Computed values

According to HSE06 on r²SCAN geometries, a Ga atom (neighbours O at 1.87, 1.87, 1.91 and 1.97 Å; nearest metal Ga at 2.69 Å; 4.82 Å from the defect) at an O vacancy holding one H (charge 0; as H on metal; the missing O was bonded to 3 Ga; nearest metals Ga at 1.5 Å, Ga at 2.9 Å, Ga at 3.1 Å, Ga at 3.2 Å and Ga at 3.3 Å) in non-crystalline Ga-Zn oxide of metal composition Ga:Zn = 5:1 (remark: not checked against measurements; a learned potential made the glass; this method's Ga and In couplings were 30 to 70% too small in two measured radicals; the isotropic part lacks core polarization; this form is never the stable one in HSE06) has an isotropic component of the ⁶⁹Ga hyperfine coupling tensor of 656 MHz, a ⁶⁹Ga hyperfine tensor principal component with the smallest absolute value of 619 MHz, an intermediate-magnitude principal component of the gallium-69 hyperfine interaction of 624 MHz and a ⁶⁹Ga hyperfine tensor eigenvalue of greatest magnitude of 725 MHz. According to LAK on r²SCAN geometries, a Ga atom (neighbours O at 1.84, 1.87, 1.89 and 1.89 Å; nearest metal Ga at 3.14 Å; 2.99 Å from the defect) at an O vacancy holding one H (charge 0; as H on metal; the missing O was bonded to 2 Ga and 1 Zn; nearest metals Ga at 1.6 Å, Zn at 1.8 Å, Ga at 3.0 Å, Zn at 3.3 Å and Ga at 3.4 Å) in amorphous Ga-Zn oxide (Ga:Zn = 2:1) (remark: not checked against measurements; a learned potential made the glass; the isotropic part lacks core polarization; this form is never the stable one in HSE06) has an isotropic component of the ⁶⁹Ga hyperfine coupling tensor of 84.0 MHz, a ⁶⁹Ga hyperfine tensor principal component with the smallest absolute value of 79.0 MHz, an intermediate-magnitude principal component of the gallium-69 hyperfine interaction of 80.0 MHz and a ⁶⁹Ga hyperfine tensor eigenvalue of greatest magnitude of 93.0 MHz.